Simulation summary

Q: What does DFT-r2SCAN give for an O atom (bonded to 3 Ga; 2.60 Å from the defect) at interstitial H (charge -1; as a hydroxyl; nearest metals Zn at 2.5 Å, Ga at 2.6 Å, In at 2.7 Å, Zn at 2.8 Å and Ga at 3.0 Å) in reduced-density amorphous InGaZnO4 (ρ = 5.53 g cm⁻³) (remark: such values missed their lab check; a learned potential made the glass; the structure isn't a minimum in HSE06; metals trap two of the electrons, and in HSE06 such forms are almost never as stable as charge +1; includes a lasting rearrangement of the glass)?
A: The C_Q (e²qQ/h) of ¹⁷O is 4.57 MHz and the quadrupolar asymmetry is 0.81.